1. the reaction C2H5* → CH3CH* + H* on Ru(0001): rev-vdW-DF2 transition-state C–H bond length for the bond being broken 1.54 angstrom, magnitude of the imaginary frequency at the transition state in the rigid-slab approximation 762 cm-1, net Bader charge on the adsorbate in the activated complex -0.33 e, zero-point vibrational energy correction to the forward reaction barrier -0.13 eV